Simulation summary

DFT-r2SCAN gives the (101) facet of Fe-Zn compound Fe₈Zn (space group I4/mmm) a γ_surf of 2.32 J m-2.
DFT-r2SCAN gives the (213̄1) facet of Bi₆MoO₁₂ (bismuth molybdenum oxide) (space group R3̄) (remark: perhaps lowered by a distortion) a γ_surf of 0.42 J m-2.
DFT-r2SCAN gives the (100) facet of Ca₆HfS₈ (calcium hafnium sulfide) (space group Fm3̄m) a γ_surf of 0.52 J m-2.
DFT-r2SCAN gives the (311) facet of Al₈BiP₇ (aluminum bismuth phosphide) (space group F4̄3m) a γ_surf of 1.07 J m-2.
r2SCAN+rVV10 gives the (031) facet of TlIn₂GaTe₄ (thallium indium gallium telluride) (space group I222) a γ_surf of 0.36 J m-2.
r2SCAN+rVV10 predicts that the (112̄2) facet of Ti-Sn compound Ti₅Sn₃ (space group P6₃/mcm) has a γ_surf of 1.79 J m-2.
r2SCAN+D3 gives the (0001) surface of Rb2Te2 (space group P-62m) a γ_surf of 0.30 J m-2.
DFT-r2SCAN gives the (211) surface of LuCu4In (space group F-43m) a γ_surf of 1.67 J m-2.
DFT-r2SCAN predicts that the Bi₂O₂Se(101) surface (space group I4/mmm) has a γ_surf of 0.45 J m-2.
DFT-PBEsol gives the (001) surface of KTbTe4 (space group P4/nbm) a γ_surf of 0.27 J m-2.
DFT-r2SCAN predicts that the (211) facet of Zr-Ti-W compound ZrTiW₄ (space group F4̄3m) has a γ_surf of 3.23 J m-2.
DFT-r2SCAN gives the Er₂O₂Te(201) surface (space group C2/c) a γ_surf of 0.90 J m-2.
DFT-r2SCAN predicts that the (010) facet of Li-Co-Ga compound LiCo₃Ga₄ (space group Pmmm) has a γ_surf of 1.13 J m-2.
DFT-r2SCAN gives the (112) facet of Mo-Ni-Cu compound MoNi₅Cu₂ (space group I4/mmm) (without spin polarization) a γ_surf of 2.42 J m-2.
DFT-r2SCAN gives the (100) facet of Li-Al compound LiAl (space group Pm3̄m) a γ_surf of 0.91 J m-2.
DFT-r2SCAN gives the (213̄0) facet of CdSe (cadmium selenide) (space group P6₃mc) a γ_surf of 0.41 J m-2.